* tellurium-doped InSb (F-43m) with a dopant concentration of 9.0×10²⁰ atoms/cm³ (6.25% of the antimony replaced), charge-neutral periodic doping, cell fixed to the undoped r2SCAN+rVV10 lattice, dopant site symmetry -43m: r²SCAN (remark: not checked against measurements) mean nearest-neighbor distance of Te 2.927 Å, displacement of Te from the lattice site 0.00 Å, mean nearest-neighbor distance of the replaced atom in the undoped host 2.824 Å